aminated monoclinic HfO2(001) (bridging NH2: 3.8 nm⁻², bridging OH: 3.8 nm⁻²), Hf atom (in Cl3Hf; bonded to 3 Cl, and to N and 2 O of the surface) of the adsorbed product of the step N-H* + HfCl4 → N-HfCl3* + HCl, adsorption density 0.95 nm⁻² / r2SCAN ΔSCF on r2SCAN+rVV10 geometries (remark: its lab check passed, but had no case like this; the surface is metastable, as it has a lower form; the product may have lower forms; less sure for a transition metal in a compound) / hafnium 4f7/2 core-electron binding energy shift (ΔCEBE) from the same level in the substrate: 0.16 eV / Hf 4f7/2 core-level shift excluding final-state screening, relative to the same line of the substrate: 0.06 eV / ΔBE_final(Hf 4f7/2) vs. substrate peak: 0.10 eV
α-cristobalite SiO2(101) slab with single (Q3) silanols at a coverage of 4.9 nm⁻², Hf atom (in C6H20HfN3O3Zr; bonded to 3 O, and to 2 O of the surface) of the adsorbed product of the step Hf-O-H* + Zr(NMe2)4 → Hf-O-Zr(NMe2)3* + HNMe2 (earlier: HfCl4 binds at O-H and loses Cl as HCl, then H2O replaces the grafted group's Cl with OH, releasing HCl (three times)), adsorption density 0.61 nm⁻² / r2SCAN ΔSCF on r2SCAN+rVV10 geometries (remark: not checked against measurements; the product may have lower forms; less sure, as electrons probably drifted into a level that the hole pulls down; less sure for a transition metal in a compound) / shift in Hf 4f7/2 core ionisation energy relative to hafnium attached to 4 Cl in HfCl4 gas: -1.84 eV / core-hole screening part of the Hf 4f7/2 CLS relative to Hf coordinated to 4 Cl in an isolated HfCl4 molecule: -0.42 eV